Formula	Space group	System	Theory	Remark	Result
B2 iron monosilicide	-	Au dopant on a Fe site, 1 of 16 replaced	DFT (PBEsol)	-	density of states within about 0.4 eV of the Fermi level 0.665 states/eV per atom; spin polarisation near the Fermi level 16.11 %; net spin moment of the cell 2.211 μB; largest spin moment on one atom 0.331 μB
Ca3Mg2Ga4	C2/m	(010) surface, 9.0 Å film	DFT-LDA	doubtful: it includes the strain energy of another functional's geometry	surface energy 0.99 J/m²
trigonal Ir2Rh intermetallic	P-3m1, trigonal	(0001) surface, 13.2 Å thin film	DFT-LDA	-	density of states within about 0.2 eV of the Fermi level 1.275 states/eV per atom
monoclinic Pt4Sn intermetallic	C2/c, monoclinic	neutral vacant Pt site (11-fold site), cell size N_atoms = 30	vdW-DF3-opt1	-	density of states within about 0.4 eV of the Fermi level 0.615 states/eV per atom
orthorhombic yttrium niobium iridium antimonide YNbIr2Sb2	Pmn21, orthorhombic	(010) surface, 9.0 Å thin film	DFT (r2SCAN)	-	mean distance to the nearest neighbour 2.619 Å; distance between the film's outermost nuclei 6.877 Å; shortest distance between two atoms 2.434 Å
monoclinic CuAl2Se3I	Cm, monoclinic	(010) surface, 7.8 Å thin film	DFT (r2SCAN)	-	ionization potential 5.24 eV
YIn6 intermetallic	-	film, in (100) orientation,, ca. 10 Å thick, outermost indium exchanged for tin	DFT (r2SCAN)	-	density of states within about 0.2 eV of the Fermi level 0.460 states/eV per atom
CrOF3	P41	Mn substituting for Cr, 1 in 8	r2SCAN+rVV10	-	net spin moment of the cell 9 μB; largest spin moment on one atom 2.052 μB
SrCu4As2	P42/mnm	Ag substituting for Cu, 1 in 16	DFT-LDA	-	density of states within about 0.4 eV of the Fermi level 0.259 states/eV per atom
PbO2	Pnma	Br substituting for O (4-fold site), 1 in 16	DFT (PBEsol)	-	substitution energy 1.83 eV
trigonal Co2Pd3Ni intermetallic	P3m1, trigonal	-	hybrid DFT (HSE06)	-	calculated band gap 0.00 eV
Na2Li2HfO4	C2/m	neutral Na vacancy, 27-atom cell, from the pure elements	SevenNet-l3i5+D3(BJ) (machine-learned potential)	-	formation energy 3.78 eV